The recoil ejection of Mg from the surface of fluorinated MgO(111), with 13.1 bridging F per nm² (Mg kicked along the outward surface normal, bonded by 3 Mg-O and 3 Mg-F bonds, 0.96 Å beneath the topmost atom, 0.91 nm² supercell, T = 0 K) was studied in r²SCAN, where its average Mg-O bond length to the surface before the kick equals 2.10 Å, its average Mg-F bond length to the surface before the kick equals 1.96 Å, its Bader charge on the kicked Mg atom before the kick equals 1.68 e, its mean Bader charge on the bonded F neighbors before the kick equals -0.86 e and its mean Bader charge on the bonded O neighbors before the kick equals -1.66 e.